When SnSiO4 in P63mc is calculated with rigid-ion Morse (force field) (remark: doubtful: the cell and its end members may not have kept one structure), the mixing energy relative to SiO2 and SnO2 in the P63/mmc structure is 13.32 meV/atom.

We ran GGA-PBEsol on ordered Sn0.75Si0.25O2 in #156 (remark: doubtful: the cell and its end members may not have kept one structure) and found that its mixing energy relative to SiO2 and SnO2 in the P63/mmc structure is 43.25 meV/atom.